Q: What does PBEsol give for Pd3K2Te4 (space group Fmmm) (remark: doubtful: the gap is so narrow that the bands may be crossed or inverted)?
A: The calculated E_gap is 0.09 eV.

Q: What does HSE06 give for a Si substitutional on N (next to 2 Ge and 1 Hf) in HfGeN2O (space group Cm) (on 1 of 14 sublattice sites)?
A: The unit cell dimension a is 3.301 Å, the unit-cell parameter b is 5.396 Å, the unit-cell parameter c is 5.999 Å, the average distance from the impurity site to the 3 nearest atoms is 2.465 Å and the ΔV/V (per-atom volumes) is 3.153 %.